{"formula": "Cl atom loss from gaseous RhCl(CO)₃ to form Rh(CO)₃", "xc": "CCSD(T)//ωB97X-D3(BJ)", "remark": "not checked against measurements", "BDE(0 K) [eV]": 3.71}
{"formula": "gas-phase dissociation PGMEA → CH3OCH2CHCH3 + OAc", "case": "parent molecule: 1-methoxy-2-propyl acetate", "xc": "CCSD(T)//ωB97X-D3(BJ)", "remark": "not checked against measurements", "BDE(0 K) [eV]": 3.90}
{"formula": "gas-phase dissociation S(OEt)2 → S(OEt) + OEt", "xc": "PBE0-D3(BJ)//ωB97X-D3(BJ)", "remark": "not checked against measurements; a structure keeps a stray imaginary mode", "BDE(0 K) [eV]": 2.53}
{"formula": "gas-phase dissociation Rh(iPr-amd)(C2H4) → Rh(C2H4) + iPr-amd", "case": "iPr-amd: N,N'-diisopropylacetamidinato", "xc": "r2SCAN-D4//ωB97X-D3(BJ)", "remark": "not checked against measurements", "BDE(0 K) [eV]": 3.24}